Simulation summary

[r2SCAN] FeCoPd₆ (space group #123), iridium atom occupying a cobalt lattice site, 1/4 substitution (remark: doubtful): substitution energy = 0.44 eV
[PET-OMat-S (machine-learned potential)] ZrNiGa (space group #189), hafnium atom occupying a zirconium lattice site, 1/9 substitution: substitution energy = 0.05 eV
[optB88-vdW] tantalum disulfide (TaS₂) (space group #166), manganese atom occupying a tantalum lattice site, 1/8 substitution (remark: doubtful: it includes the strain energy of another functional's geometry): substitution energy = 1.64 eV
[PBEsol] Ca₃Pt₂Rh₂Ge₄ (space group #12), tin atom occupying a germanium lattice site (3-fold site), 1/12 substitution: substitution energy = 0.43 eV
[r2SCAN] K₃NaCu₂P₂ (space group #6), cesium atom occupying a potassium lattice site (site 2 of 3), 1/12 substitution: substitution energy = 0.50 eV
[TM] Pb₂SnSe₂Te (space group #156), bismuth atom occupying a tin lattice site, 1/4 substitution (remark: doubtful: it includes the strain energy of another functional's geometry): substitution energy = 0.61 eV
[HSE06] Y₄As₃Te (space group #47), iodine atom occupying a tellurium lattice site, 1/4 substitution (remark: doubtful): substitution energy = 1.44 eV
[PBEsol] LTO lanthanum cuprate, lead atom occupying a lanthanum lattice site, 1/8 substitution: substitution energy = 6.01 eV
[MACE-MPA-0 (machine-learned potential)] MoRu3Al2 (space group P4/mmm), Ge substituting for Al, 1 in 8: substitution energy = 0.82 eV
[r2SCAN] CaMg5Sc4 (space group P4/mmm), Lu substituting for Sc (next to 8 Mg and 6 Sc), 1 in 16: substitution energy = 0.02 eV
[AM05] Mg2AgInTe4 (space group I-42m), Pb substituting for In, 1 in 5 (remark: doubtful: it includes the strain energy of another functional's geometry): substitution energy = 0.96 eV
[optB88-vdW] Nb₂WCN₂ (space group #187), sulfur atom occupying a nitrogen lattice site, 1/8 substitution (remark: doubtful: it includes the strain energy of another functional's geometry): substitution energy = 2.33 eV
[PBEsol] La₂AgF₈ (space group #12), barium atom occupying a lanthanum lattice site, 1/6 substitution: substitution energy = 3.93 eV
[HSE06] BeAg₂SnS₄ (space group #82), vanadium atom occupying a tin lattice site, 1/4 substitution (remark: doubtful: it includes the strain energy of another functional's geometry): substitution energy = -1.31 eV
[TM] TiCo2Al5 (space group I4/mmm), Ru substituting for Co, 1 in 8 (remark: doubtful: it includes the strain energy of another functional's geometry): substitution energy = 0.12 eV
[r2SCAN] MnFe₃Si₄ (space group #146), germanium atom occupying a silicon lattice site (next to 6 Fe, 1 Mn and 6 Si), 1/16 substitution (remark: doubtful): substitution energy = 0.89 eV
[r²SCAN+D3(BJ)] sulfur trioxide (SO₃) (space group #14), vanadium atom occupying a sulfur lattice site, 1/8 substitution: substitution energy = -2.42 eV
[PBEsol+D3] Sr₂Bi₂O₂Se₃ (space group #12), phosphorus atom occupying a selenium lattice site (10-fold site), 1/9 substitution (remark: doubtful: it includes the strain energy of another functional's geometry): substitution energy = 2.01 eV
[MACE-MPA-0+D3(BJ) (machine-learned potential)] AgAlS2 (space group P3m1), Sn substituting for Al, 1 in 9: substitution energy = 1.86 eV
[MACE-MPA-0 (machine-learned potential)] ScMnRh₂ (space group #123), zirconium atom occupying a scandium lattice site, 1/8 substitution: substitution energy = 0.20 eV
[r²SCAN+rVV10] ilmenite-type nickel titanate, magnesium atom occupying a nickel lattice site, 1/8 substitution (remark: not the ground state; doubtful: it includes the strain energy of another functional's geometry): substitution energy = -3.82 eV
[PBEsol] tantalum dioxyfluoride (TaO₂F) (space group #74), titanium atom occupying a tantalum lattice site, 1/8 substitution (remark: doubtful): substitution energy = 2.12 eV
[PET-OMat-S (machine-learned potential)] Sn₃S₄Se₂ (space group #156), antimony atom occupying a selenium lattice site (site 1 of 2), 1/14 substitution (remark: doubtful: it includes the strain energy of another functional's geometry): substitution energy = 1.64 eV
[r²SCAN+SOC] AuAg₃ (space group #139), mercury atom occupying a gold lattice site, 1/8 substitution (remark: doubtful: it includes the strain energy of another functional's geometry): substitution energy = 0.07 eV
[HSE06] ordered Ga₀.₂₅Al₀.₇₅N (space group #4), silicon atom occupying a gallium lattice site, 1/4 substitution (remark: doubtful: it includes the strain energy of another functional's geometry): substitution energy = 1.62 eV
[r2SCAN] Zn₃Se₂Te (space group #44), iodine atom occupying a selenium lattice site, 1/10 substitution: substitution energy = 2.17 eV
[OFR2] Ca2Mg3Ga (space group R-3m), Sn substituting for Ga, 1 in 4 (remark: doubtful: it includes the strain energy of another functional's geometry): substitution energy = -0.53 eV
[r²SCAN+D3(BJ)] SbS₂ (space group #12), bismuth atom occupying an antimony lattice site (site 2 of 2), 1/12 substitution: substitution energy = -0.29 eV
[r2SCAN] 3R-copper indium oxide, lithium atom occupying an indium lattice site, 1/7 substitution: substitution energy = 1.33 eV
[PBEsol] Sr₂MgRhO₆ (space group #148), sodium atom occupying a strontium lattice site, 1/6 substitution (remark: not the ground state; doubtful): substitution energy = 4.45 eV
[SG4] TiIrGe (space group #194), zirconium atom occupying a titanium lattice site, 1/12 substitution (remark: doubtful: it includes the strain energy of another functional's geometry): substitution energy = -0.04 eV
[r2SCAN] CaNi₃Si₂ (space group #191), zinc atom occupying a silicon lattice site, 1/12 substitution: substitution energy = 0.81 eV